Crystal	Functional	Remark	Minimum energy thermochemically required for the reaction at 0 K [eV]
gas-phase C<sub>6</sub>H<sub>6</sub>⁺ formation via e⁻ + W(C<sub>6</sub>H<sub>6</sub>)(CO)<sub>2</sub> → W(CO)<sub>2</sub> + C<sub>6</sub>H<sub>6</sub>⁺ + 2e⁻	PBE0-D3(BJ)//ωB97X-D3(BJ)	not checked against measurements	12.56